Computed values

ωB97X-D3(BJ) gives the transition state for the gas-phase protolysis reaction SiF4 + HBr → SiBrF3 + HF (singlet pathway) a length of the Si-F bond being cleaved of 1.81 Å, a breaking-bond Si-F MBO of 0.69, a length of the H-Br bond being cleaved of 1.69 Å, a breaking-bond H-Br MBO of 0.49, a bond-forming Si···Br distance of 2.50 Å and a Mayer bond order of the incipient Si···Br bond of 0.71.